Calculated properties

Formula & Symmetry & System & Theory & Remark & Result & lab value \\
\hline
Mg2ZnCdSn2O8 & Imm2 & - & DFT-PBEsol & - & bulk modulus 139 GPa & - \\
c-hafnium(IV) nitride & - & uniaxially strained by +1.5% along [110] & DFT-r2SCAN & - & static dielectric constant 42.5 & Hf3N4 (amorphous): static permittivity 30 (film, grown by atomic layer deposition) \\
SrCa$_{2}$Ag & #99 & - & DFT-HSE06 & doubtful: it includes the strain energy of another functional's geometry & formation energy -0.10 eV per atom & - \\
BP & P-6m2 & -3% uniaxial strain along [1-100] & r2SCAN+rVV10 & - & energy relative to the unstrained cell 18.32 meV/atom; uniaxial stress, positive in tension -11.99 GPa & - \\
InB$_{3}$P$_{2}$Sb$_{2}$ & #115 & - & DFT-HSE06 & without LO-TO splitting & highest zone-center phonon 659 cm⁻¹ & - \\
Mg3Y6Al2In & Immm & +1.5% shear strain between [010] and [001] & DFT-r2SCAN & - & lowest optical phonon at the zone centre (negative if imaginary) 51.07 cm⁻¹ & - \\
GaAl$_{3}$Sb$_{3}$As & #6 & - & DFT (LDA) & - & computed smallest direct gap 0.295 eV & - \\
SrCdNBr & #166 & - & r2SCAN+D3(BJ) & - & mean electronic relative permittivity 5.754; long-wavelength refractive index (mean over directions) 2.399 & - \\